ZrCo2B2 [I4/mmm]; r2SCAN; shortest B–B distance 2.04 Å; first-neighbor distance r(Co–B) 2.06 Å; first-neighbor distance r(Zr–B) 2.65 Å
Sr3Pt8Ga [R3m]; r2SCAN; E_form -0.80 eV per atom
BaReO4 [I41/a, no. 88]; r2SCAN; hull distance 21 meV atom⁻¹; cohesive energy (E_coh) 5.84 eV per atom; mass per unit volume 6.31 g/cm³; DFT+SOC formation energy -2.341 eV per atom
NaCaMgCrSi4O12 [C2, no. 5]; HSE06; calculated minimum direct band gap 5.14 eV
KGaAs2O7 [P-1, no. 2]; r2SCAN; electron density-of-states effective mass 0.45 m_0; N_C (300 K) 7.6e+18 cm^-3; ΔE to next CB 1.88 eV; valence-band hole effective mass 7.6 m_0; density of states effective mass of holes 7.5 m_0; valence-band effective DOS at 300 K 5.2e+20 cm^-3
Sc3V2Si3 [P63/mcm, no. 193]; r2SCAN; number of 3d electrons per scandium atom in filled states 2.0; centre of gravity of the occupied Sc 3d states with respect to the Fermi energy -1.48 eV; number of 3d electrons per vanadium atom in filled states 3.9; centre of gravity of the occupied V 3d states with respect to the Fermi energy -1.55 eV; number of 3p electrons per silicon atom in filled states 3.2; centre of gravity of the occupied Si 3p states with respect to the Fermi energy -2.72 eV
Cu3Au-type ZrIr3; r2SCAN; Im ε_inter at ħω = 0.5 eV 35; Im ε_inter at ħω = 0.75 eV 38; Im ε_inter at ħω = 1 eV 33; Im ε_inter at ħω = 1.25 eV 44; Im ε_inter at ħω = 1.5 eV 24; Im ε_inter at ħω = 2 eV 21
Y11Ni4Ge6 [C2/m, no. 12]; r2SCAN; number of 4p electrons per germanium atom in filled states 3.3; centre of gravity of the occupied Ge 4p states with respect to the Fermi energy -2.13 eV
Y4SbPS2 [P2/m, no. 10]; r2SCAN; Fermi-level DOS including spin-orbit effects 0.35 per eV per atom
PbMnCl5 [C2/c, no. 15]; r2SCAN+U+rVV10; cell volume per atom 26.4 A^3/atom
Hf3Ir2CuAl3 [P-62m, no. 189]; r2SCAN; first-neighbor distance r(Cu–Al) 2.50 Å; first-neighbor distance r(Ir–Al) 2.71 Å; first-neighbor distance r(Hf–Ir) 2.76 Å
Sr3Mg2 [P4/mmm]; r2SCAN; cell volume per atom 40.9 A^3/atom